First-principles data

r2SCAN+rVV10 gives a lone Ir atom on a free-standing graphene sheet with a 555777-type double vacancy (at the first-order saddle point of the penetration path) an atom–sheet distance, measured from the sheet's mid-plane of 0.10 Å, a Bader effective charge of Ir, positive for electron loss of 0.72 e, a shortest Ir-C distance of 1.87 Å and an E_def of the sheet of 8.71 eV.